Task: estimate the r2SCAN linear response, Monte Carlo result for BaFe2OS2 (Pmmn).
Answer: antiferromagnetic ordering temperature T_N from linear-response exchange parameters 341 K

Task: estimate the r2SCAN meta-GGA result for Lu2YPt2 (P42/mnm).
Answer: mass density 12.16 g cm⁻³, decomposition energy ΔE_d (compound minus competing phases) 38 meV/atom, cohesion energy 5.98 eV atom⁻¹ and density of states at the Fermi level 0.46 per eV per atom